First-principles data

With HISS+SOC, we obtain for Te₄AsP₃Cl₄ in P3m1, trigonal (remark: doubtful: it includes the strain energy of another functional's geometry) a ΔE_mix vs. P3m1 TeAsCl and P3m1 TePCl of -29.75 meV per atom.
Calculations on Te₂AsPCl₂ in Pm, monoclinic with DFT (LDA) yield a ΔE_mix vs. P3m1 TeAsCl and P3m1 TePCl of 0.905 meV per atom.